First-principles data

Q: What does HSE06 on r²SCAN geometries give for 3C-SiC (F-43m) with In on 3.7% of the C sites (1.8×10²¹ cm⁻³) (periodic array of neutral dopants, at the undoped r2SCAN lattice, no spin-orbit coupling) (remark: not checked against measurements)?
A: The computed mean energy of the lowest minority-spin In p level in the gap (above the valence band edge) is 1.11 eV, the computed bottom of the lowest minority-spin In p level in the gap (above the valence band edge) is 1.08 eV, the computed top of the lowest minority-spin In p level in the gap (above the valence band edge) is 1.14 eV, the filling of the lowest minority-spin In p level in the gap is 100 % and the share on In of the lowest minority-spin In p level in the gap is 37 %.